When a neutral Si vacancy (site 2 of 3) in La2Rh3GaSi4 (P-4m2) (30-atom cell) is calculated with r²SCAN, the mean outward shift of the defect site's first shell of neighbours is -0.113 Å and the largest shift of a host atom is 0.114 Å.
When neutral Ge_Au (next to 11 Au and 1 Ge) in tetragonal Au8Ge (I4/mmm) (27-atom supercell) is calculated with r²SCAN, the mean outward shift of the defect site's first shell of neighbours is -0.007 Å and the largest shift of a host atom is 0.182 Å.
We ran r²SCAN on neutral Al_Rh in trigonal RhCu2Al3 (P-3m1) (36-atom supercell) and found that its mean outward shift of the defect site's first shell of neighbours is 0.099 Å and its largest shift of a host atom is 0.105 Å.
When neutral v_Sn in cubic NiAlSn (F-43m) (24-atom supercell) is calculated with r²SCAN, the mean outward shift of the defect site's first shell of neighbours is 0.033 Å and the largest shift of a host atom is 0.062 Å.
When a neutral Ta vacancy (site 3 of 5) in Ta5VC3 (P3m1) (36-atom cell) is calculated with r²SCAN, the mean outward shift of the defect site's first shell of neighbours is 0.051 Å and the largest shift of a host atom is 0.077 Å.
We ran r²SCAN on neutral Zn_Sn in monoclinic MgSnZn2O4 (Cm) (32-atom supercell) and found that its mean outward shift of the defect site's first shell of neighbours is -0.076 Å and its largest shift of a host atom is 0.944 Å.
We ran r²SCAN on neutral Sn_Pd in orthorhombic Ca2RhPdSn4 (Amm2) (32-atom supercell) and found that its mean outward shift of the defect site's first shell of neighbours is 0.161 Å and its largest shift of a host atom is 0.246 Å.
We ran r²SCAN on a neutral Sn vacancy (site 2 of 2) in SnGe2Si2 (Imm2) (30-atom cell) and found that its mean outward shift of the defect site's first shell of neighbours is -0.360 Å and its largest shift of a host atom is 0.455 Å.
We ran r²SCAN on neutral Ru_Ga in Heusler VRu2Ga (32-atom supercell) and found that its mean outward shift of the defect site's first shell of neighbours is 0.026 Å and its largest shift of a host atom is 0.043 Å.
We ran r²SCAN on neutral v_Ge (site 3 of 12) in monoclinic ordered Sn0.1875Ge0.75Si0.0625 (Pm) (32-atom supercell) and found that its mean outward shift of the defect site's first shell of neighbours is -0.410 Å and its largest shift of a host atom is 0.582 Å.
When neutral Te_Pb (site 1 of 5) in monoclinic ordered PbSe0.75Te0.25 (C2/m) (32-atom supercell) is calculated with HSE, the mean outward shift of the defect site's first shell of neighbours is 0.021 Å and the largest shift of a host atom is 0.447 Å.
We ran r²SCAN on neutral v_Ge (site 2 of 5) in monoclinic Ge5Si2C (Cm) (32-atom supercell) and found that its mean outward shift of the defect site's first shell of neighbours is -0.286 Å and its largest shift of a host atom is 0.418 Å.
When neutral v_Hf (next to 3 C and 3 N) in rhombohedral Hf8C5N3 (R-3m) (32-atom supercell) is calculated with r²SCAN, the mean outward shift of the defect site's first shell of neighbours is 0.115 Å and the largest shift of a host atom is 0.139 Å.
When neutral v_Nb (next to 8 Nb) in cubic Nb3Mo (Fm-3m) (32-atom supercell) is calculated with r²SCAN, the mean outward shift of the defect site's first shell of neighbours is -0.086 Å and the largest shift of a host atom is 0.086 Å.
When neutral v_Al (site 2 of 5) in tetragonal ZnGa3Al12 (P4/mmm) (32-atom supercell) is calculated with r²SCAN, the mean outward shift of the defect site's first shell of neighbours is -0.061 Å and the largest shift of a host atom is 0.096 Å.
When neutral v_Al in tetragonal Ti2WAl (P4/mmm) (32-atom supercell) is calculated with r²SCAN, the mean outward shift of the defect site's first shell of neighbours is -0.024 Å and the largest shift of a host atom is 0.086 Å.